Computed values

SnGeO4 (Cmmm), neutral Sn vacancy, 24-atom cell, from the pure elements by PBE => formation energy 10.34 eV
monoclinic MgCdZnO<sub>3</sub> (Cm), neutral Cd-site vacancy (site 2 of 2), 36-atom supercell, referenced to the pure elements by PBE => formation energy 4.56 eV
tetragonal NbMoRu<sub>6</sub> (P4/mmm), neutral interstitial C, in-plane strain: +2% biaxial, plane: (001), cell size: 32 atoms, μ<sub>i</sub> = μ<sub>i</sub>(pure element) by LDA (remark: doubtful: it includes the strain energy of another functional's geometry) => formation energy -1.54 eV
trigonal Cd<sub>3</sub>HgSe<sub>2</sub>Te<sub>2</sub> (P3m1), neutral Cd-site vacancy (site 3 of 3), 32-atom supercell, referenced to the pure elements by PBEsol => formation energy 2.35 eV
trigonal Sn<sub>2</sub>S<sub>3</sub>Se (P3m1), neutral Se-on-Sn antisite (next to 3 S and 3 Se), 24-atom supercell, referenced to the pure elements by r²SCAN+D3(BJ) (remark: doubtful: it includes the strain energy of another functional's geometry) => formation energy 2.24 eV
monoclinic HfZrO<sub>4</sub> (P2<sub>1</sub>/m), neutral Zr-on-Hf antisite, 24-atom supercell, referenced to the pure elements by PBE (remark: doubtful: it includes the strain energy of another functional's geometry) => formation energy -0.01 eV
rhombohedral AlB<sub>5</sub>N<sub>6</sub> (R3), neutral N-site vacancy (site 1 of 4), 48-atom supercell, referenced to the pure elements by PBE (remark: doubtful: it includes the strain energy of another functional's geometry) => formation energy 7.35 eV
monoclinic Ge<sub>2</sub>Sb<sub>2</sub>Te<sub>5</sub> (Cm), neutral Te-site vacancy (site 4 of 5), 36-atom supercell, referenced to the pure elements by PBE (remark: doubtful) => formation energy 1.31 eV